Simulation summary

[DFT (r2SCAN)] tetragonal CoPdNi2 (space group I-4m2, No. 119), (100) surface plane, 3.6 Å thick film: net magnetization = 1.0 μB per atom
[DFT (r2SCAN)] ZnIn5Te8 (space group C2), neutral Te vacancy (site 2 of 4), 28-atom cell: mean density of states in a window of roughly ±0.4 eV centred on EF = 0.066 states/eV per atom
[DFT-PBEsol] tetragonal Y5PtZn4 (space group P4/mmm, No. 123): volume per atom = 22 Å³/atom
[hybrid DFT (HSE06)] monoclinic Y3Sc2InN6 (space group C2/m, No. 12), Zr substituting for Y (site 1 of 2), 1/9 substitution: theoretical largest gap near EF = 1.544 eV, theoretical E_gap (HOMO-LUMO) = 0.000 eV